Ru2Al3 (I4/mmm), bound B–vacancy pair, with the vacancy on the Al site,, energetically most favorable Al site by r²SCAN+rVV10 on rescaled r²SCAN geometries (remark: not checked against measurements) -> base-10 logarithm of the number of vacancies per host atom needed to bind half of the boron atoms at 100 °C -41.4, base-10 logarithm of the number of vacancies per host atom needed to bind half of the boron atoms at 400 °C -23.3, base-10 logarithm of the number of vacancies per host atom needed to bind half of the boron atoms at 800 °C -14.9
CH3CH2OH* → CH3CH2O* + H* on Mo(110) precovered with 5.3 I/nm², cell cross-section 1.12 nm^2 by harmonic transition-state theory on rev-vdW-DF2 (remark: this method missed its lab check on clean surfaces' barriers; the layer rearranges into a higher form than its reference, and a lower one may exist) -> lg(k_fwd/s⁻¹) at 200 °C 9.5, lg(k_fwd/s⁻¹) at 300 °C 10.1, lg(k_fwd/s⁻¹) at 400 °C 10.5, log10 of the reverse rate coefficient in s⁻¹ per surface site at 300 °C, for unit coverages of the reacting species 1.8